We ran first-order quasi-harmonic phonons in HSE06 (with r²SCAN's k-mesh correction) on GeSi2N4 in P21/m and found that its volume at 300 K with vibrations by HSE06 is 11.06 Å³ per atom and its share of the positive part of the expansion at 300 K that modes with a negative Grüneisen parameter cancel, by HSE06 is 24 %.

When the Sr4Bi3Te (211) surface in Im-3m is calculated with r²SCAN+rVV10, the ionization potential is 3.0 eV.

We ran Boltzmann equation in r²SCAN+U on Hg2Ni3SbO8 in P43212 (temperature: 300) and found that its mean width of the phonons, as a share of their frequency, in r2SCAN+U at 300 K is 2.5 % and its share of the lattice thermal conductivity that is tunnelling between modes in r2SCAN+U at 300 K is 25 %.

We ran r²SCAN on Mg10N in P-3m1 and found that its density is 1.89 g/cm³, its energy above competing phases is 37 meV/atom, its cohesive energy is 2.16 eV/atom and its states at Fermi level is 0.28 per eV per atom.

When Ca3InN in Pm-3m is calculated with r²SCAN, the bulk modulus is 53 GPa.

When Ga4TiO8 in C2/m is calculated with r²SCAN, the magnetic moment is 0.0 μB/atom.

When BIT (Bi4Ti3O12) in I-43d is calculated with DD-RSH-CAM with spin-orbit coupling, the calculated band gap is 5.5 eV. Measurements on Bi4Ti3O12 (phase not stated) find a band gap of 2.9 eV (photocatalyst sample).

When LiVCl6 in R-3 is calculated with r²SCAN+rVV10, the shear modulus is 16 GPa and the Young's modulus is 39 GPa.